DFT results

isolated Zn⁰–Au⁰ atom pair, lowest-energy electronic state found by scalar-relativistic r²SCAN → highest occupied orbital energy (0.35 Å apart) -3.73 eV, highest occupied orbital energy (0.4 Å apart) -3.73 eV, highest occupied orbital energy (0.45 Å apart) -3.77 eV, highest occupied orbital energy (0.5 Å apart) -3.29 eV, highest occupied orbital energy (0.6 Å apart) -3.16 eV, highest occupied orbital energy (0.7 Å apart) -3.63 eV
GaF3 + SiH2Cl2 → GaClF2 + SiH2ClF (gas-phase ligand exchange) by transition-state theory with Eckart tunneling on ωB97M-V//ωB97X-D3(BJ) (remark: not checked against measurements; overstated, as the saddle lies below the reactants) → log10 of the reaction probability per collision (100 °C, high-pressure limit) -0.5, log10 of the reaction probability per collision (200 °C, high-pressure limit) -1.4, log10 of the reaction probability per collision (300 °C, high-pressure limit) -2.0, log10 of the reaction probability per collision (400 °C, high-pressure limit) -2.4
Al(CH3)2Cp adsorbed on Al/Sc-terminated Al3Sc(111) by rev-vdW-DF2 (remark: this method missed its lab check) → formation energy (against Al(CH3)2Cp(g)) -1.38 eV, formation energy (against Al(s), CH4(g) and H2(g)) 5.67 eV
amorphous Si3N4 with 4.3 NH2 and 4.3 NH per nm², reaction NH2* + HexSH → C6H13S* + NH3 (HexSH = hexanethiol), 1.16 nm² cell, gas at 10 Pa by transition-state theory on r²SCAN+rVV10 (remark: this method missed its lab check on sticking probabilities; a higher saddle may lie on the way; its edge-sharing tetrahedra may be unusually reactive; one patch of a glass that a learned potential made; the slab has a lower form) → Arrhenius activation energy of the reaction from the adsorbed state (250 °C) 1.04 eV, log10 of the prefactor of the reaction from the adsorbed state in s⁻¹ (250 °C) 11.5, log10 of the rate constant of the reaction from the adsorbed state in s⁻¹ (250 °C) 1.5, log10 of the reverse rate constant in s⁻¹ (250 °C) 10.6, log10 of the reaction probability per collision (250 °C) -9.1
the aqueous cleavage of the Sn-O bond of Sn(OH)2F-OSn(OH)3 (a cluster model of SnO2) by OH⁻, 3 further explicit waters, etchant at 1 mol/L, hydrolysis by LC-ωPBE-D3(BJ)/SMD//B3LYP-D4 (remark: this method missed its lab check; the change with temperature is unreliable; the metal has fewer neighbors than in many solids, so may react far more easily than its film; the metal may hold too few waters; ωB97M-V's barriers on metals are below measured ones; forms with a further bridge, which can be much lower, were left out) → log10 of the Eyring rate per bond in s⁻¹ (80 °C, 1 mol/L of etchant) 5.7
gas-phase reaction e + BHF2 → BF2 + H⁺ + 2e by CCSD(T)//ωB97X-D3(BJ) (remark: not checked against measurements) → thermochemical threshold energy at 0 K 18.24 eV
amorphous Ga-Zn oxide (Ga:Zn = 1:5), Ga atom (neighbours O at 1.84, 1.84 and 1.85 Å; H at 1.73 Å; nearest metal Zn at 2.78 Å; 1.73 Å from the defect) at an O vacancy holding one H (charge 0; as H on metal; the missing O was bonded to 2 Ga and 1 Zn; nearest metals Ga at 1.9 Å, Ga at 2.0 Å, Ga at 2.5 Å, Zn at 2.5 Å and Zn at 3.1 Å) by r2SCAN (remark: a learned potential made the glass; this form is never the stable one in HSE06) → net s spin on the atom (in its PAW sphere) 0.002 electrons, net p spin on the atom (in its PAW sphere) 0.004 electrons, net d spin on the atom (in its PAW sphere) 0.000 electrons
charge-compensated In-doped tetragonal HfO2 (P42/nmc) with In on 6.25% of cation sites and vacancies on 1.56% of O sites, Hf30In2O63 SQS supercell, one configuration, matched to the polar phase's (001) plane at 0% biaxial strain, own lowest-energy orientation by r2SCAN (remark: not checked against measurements; the tetragonal cell is distorted, and is tetragonal only on average) → mean optical permittivity 4.66
amorphous oxide with a metal composition of In:Ga:Zn = 1:4:1, O atom (bonded to 2 Ga and 1 Zn; 2.72 Å from the defect) at interstitial H (charge -1; as H on metal; nearest metals Ga at 1.6 Å, Ga at 2.9 Å, Ga at 3.1 Å, In at 3.2 Å and In at 3.2 Å) by r2SCAN (remark: such values missed their lab check; a learned potential made the glass; usually not the lowest form at this charge; includes a lasting rearrangement of the glass) → quadrupole coupling C_Q of ¹⁷O 4.37 MHz, field-gradient asymmetry η 0.73
Ru [Fm-3m], Rh on Ru's site at the coherent twin boundary on (111) by r2SCAN (remark: not checked against measurements) → segregation energy (on the site nearest the fault plane, negative if bound) 0.155 eV, segregation energy (on the lowest site near the fault, negative if bound) -0.026 eV
As2HfNi4 [P4_2/mnm], r2SCAN-relaxed structure by HSE06 → ballistic conductance per area (across the (001) plane) 0.702 ×10¹⁵ S/m², ballistic conductance per area (across the (100) plane) 0.566 ×10¹⁵ S/m², ballistic conductance per area (across the (110) plane) 0.578 ×10¹⁵ S/m², ballistic conductance per area (across the (101) plane) 0.676 ×10¹⁵ S/m², ballistic conductance per area (across the (111) plane) 0.655 ×10¹⁵ S/m²
amorphous HfO2 surface with an F coverage of 6.7 nm⁻², ligand transfer F* + Al(C2H5)3 → C2H5* + AlF(C2H5)2, which hands C2H5 to a top Hf atom (originally bonded to 5 F and 1 O), 1.19 nm² surface cell by HSE06-D3(BJ)//r²SCAN+rVV10 (remark: r2SCAN+rVV10 missed its lab check on barriers; a higher saddle may lie on the way; a lower path may exist; one patch of a glass that a learned potential made; the barrier may be largely the molecule's release from another site; the surface is metastable, as it has a lower form) → activation barrier (from the adsorbed state) 1.06 eV, transition-state energy (relative to the separated reactants) -0.65 eV, reverse barrier (from the adsorbed products) 1.19 eV, overall barrier (largest rise from any state to a later one, desorption included) 1.95 eV
β-ZrF4(100), ligand transfer F* + AlCl(CH3)2 → Cl* + AlF(CH3)2, which hands Cl to a top Zr atom (originally bonded to 6 F), 1.54 nm² cell by r²SCAN+rVV10 → Bader charge of the reacting Zr atom at the transition state 2.84 e, Bader charge of the reacting F atom at the transition state -0.85 e, Bader charge of the reacting Al atom at the transition state 2.42 e, Bader charge of the reacting Cl atom at the transition state -0.65 e
the gas-phase dissociative electron attachment e⁻ + SnCl3(NHtBu) → SnCl2(NHtBu)⁻ + Cl by B2GP-PLYP-D3(BJ)//ωB97X-D3(BJ) (remark: not checked against measurements) → thermochemical threshold energy at 0 K 0.17 eV
the gas-phase reaction Si2H6 + H2O → SiH2(SiH3)(OH) + H2 by transition-state theory on CCSD(T)//PBE0-D3(BJ) (remark: not checked against measurements; the barrier from the reactants' complex may be much higher) → log10 of the rate per molecule in s⁻¹ under 100 Pa of the co-reactant (200 °C) -14.6, log10 of the rate per molecule in s⁻¹ under 100 Pa of the co-reactant (300 °C) -11.5, log10 of the rate per molecule in s⁻¹ under 100 Pa of the co-reactant (400 °C) -9.3
the first transition state in the aqueous cleavage of the Ge-O bond of Ge(OH)F2-OGe(OH)3 (a cluster model of GeO2) by acid hydrolysis with H3O⁺, 3 further explicit waters, etchant at 1 mol/L, associative path; at this point: Ge-O forms by B3LYP-D4/C-PCM → Ge-O distance (bond to the leaving group) 1.743 Å, magnitude of the imaginary frequency 47 cm-1, Ge-O distance (forming bond) 2.975 Å, angle between the forming bond and the bond to the leaving group 77 degrees
wurtzite AlN co-doped with Ca (8.33% of cation sites) and Si (8.33% of cation sites), (0001) epitaxial film, 0% biaxial strain, alloy modeled by one Al40Ca4Si4N48 SQS, polarization reversal of 48 formula units along the lowest path found without constraints by HSE06 on r²SCAN+rVV10 geometries (remark: not checked against measurements) → switching barrier 76.9 meV per formula unit
amorphous oxide with a metal composition of In:Ga:Zn = 2:3:1, O atom (bonded to 2 In, 1 Ga and 1 Zn at 1.87 to 2.31 Å), defect-free quenched configuration #1 by LAK on r²SCAN geometries (remark: such values missed their lab check; a learned potential made the glass) → quadrupole coupling C_Q of ¹⁷O 3.04 MHz
first intermediate in the aqueous cleavage of the Ge-Cl bond of Ge(OH)3-Cl by water, 3 further explicit waters, in pure water, associative path; at this point: adduct by B3LYP-D4/C-PCM → Ge-Cl distance (bond to the leaving group) 2.359 Å
gaseous MoCl3(NEt2)⁺, doublet, cation of: trichloro(diethylamido)molybdenum by ωB97X-D3(BJ) → shortest Mo-Cl distance (center to ligand) 2.180 Å, longest Mo-Cl distance (center to ligand) 2.199 Å, Mo-N distance 1.815 Å, smallest Cl-Mo-Cl angle 110 degrees, largest Cl-Mo-Cl angle 117 degrees, smallest Cl-Mo-N angle 103 degrees
N5Ta4 [I4/m], Cu in solid solution, chemical-potential range limited by precipitation of the pure elements or by vacancies forming spontaneously, without other compounds as competing phases by r2SCAN (remark: not checked against measurements; this route is in doubt) → equilibrium activation energy of diffusion as an interstitial, from its most stable site (Ta-rich) 5.09 eV, equilibrium activation energy of diffusion as an interstitial, from its most stable site (N-rich) 5.35 eV
AlH2F_ads → AlH2_ads + F_ads on aluminum-terminated Al3Ta(110) by harmonic transition-state theory on RPBE//rev-vdW-DF2 → log10 of the forward rate constant in s⁻¹ (200 °C) 6.9, log10 of the forward rate constant in s⁻¹ (300 °C) 7.9, log10 of the forward rate constant in s⁻¹ (400 °C) 8.7, log10 of the backward rate constant in s⁻¹ (300 °C, per site at unit coverages) 12.7, log10 of the reaction probability per collision from the gas (300 °C) 0.0
diamond-cubic Ge [Fd-3m], interstitial Mn, with the pure elements as reservoirs by HSE06 (remark: an unsure finite-size correction; a lower state may be missing; a hybrid suits this metal reservoir poorly; not checked against measurements) → formation energy with Fermi level in mid gap 1.61 eV, most stable charge with Fermi level in mid gap 2 e, formation energy with Fermi level at valence band top (charge +2) 0.85 eV, formation energy with Fermi level at valence band top (charge +1) 1.32 eV
gas-phase ion-pair formation e⁻ + C6H5Cl → C6H4Cl⁺ (SMILES Clc1[c]cccc1) + H⁻ + e⁻, parent molecule: chlorobenzene by ωB97M-V//ωB97X-D3(BJ) (remark: not checked against measurements) → thermochemical threshold energy at 0 K 12.68 eV
Si3N4 on (111)-oriented Si, Si atom (bonded to 1 H at 1.46 Å and 3 N at 1.67 to 1.82 Å; 3.6 Å into the amorphous Si3N4 from the interface) in a stack by HSE06 (remark: one small model of the interface) → intrinsic-atomic-orbital (IAO) charge of Si (ground state) 1.27 e
Sc5Si3 [P6_3/mcm] by r2SCAN → lattice constant a 7.888 Å, lattice constant c 5.834 Å [experimental value: a = 7.861, c = 5.812 Å (Mn5Si3 type)]
clean Si(001)-2×1 with one Sn atom just underneath the site, reaction SiH2Cl2(g) → SiHCl2* + H* (dissociative adsorption) at the two atoms of one dimer (bare Si and bare Si), 2.36 nm² surface cell by r²SCAN+rVV10 → zero-point correction to the activation barrier (from the adsorbed state) -0.01 eV, zero-point correction to the transition-state energy (relative to the separated reactants) -0.01 eV, zero-point correction to the adsorption energy before reaction 0.01 eV, zero-point correction to the reaction energy (from the separated reactants to the product) 0.02 eV
extra gallium atom in a bond-switched, ordinary-density glassy SiO2 model, q = +2, ensemble mean over amorphous models, lowest-energy site in each by r2SCAN (remark: this method missed its lab check; the glass is a bond-switching model) → distance from Ga to its nearest atom 1.98 Å
clean Cu(111) surface, reaction BuCHCH2 → C6H11* + H* (by C-H scission; BuCHCH2 = 1-hexene), 0.88 nm² supercell by r²SCAN+rVV10 → C-H distance at the transition state (a bond that the reaction breaks) 1.63 Å, lower bound on the transition state's imaginary frequency 990 cm-1, zero-point correction to the transition-state energy (relative to the separated reactants) -0.20 eV
polar orthorhombic (Pca21) Hf0.5Zr0.5O2 with Sc on 12.5% of the cation sites and Nb on 12.5% of the cation sites, stress-free, one quasi-random Hf12Zr12Sc4Nb4O64 cell, uniform polarization reversal with the polar and spacer layers swapping roles by r2SCAN (remark: not checked against measurements; another path to the same state is lower) → switching barrier 51.8 meV per formula unit
gaseous RhCp(CO)(PMe3) by ωB97M-V//PBE0-D3(BJ) → ground-state spin multiplicity 1
an isolated pair of neutral Co and Sb atoms, lowest electronic state found, head-on collision, by centre-of-mass energy by scalar-relativistic LDA (remark: not checked against measurements) → distance of closest approach (at 1 eV) 1.740 Å, distance of closest approach (at 3 eV) 1.674 Å, distance of closest approach (at 10 eV) 1.532 Å, distance of closest approach (at 30 eV) 1.341 Å, distance of closest approach (at 100 eV) 1.091 Å, distance of closest approach (at 300 eV) 0.856 Å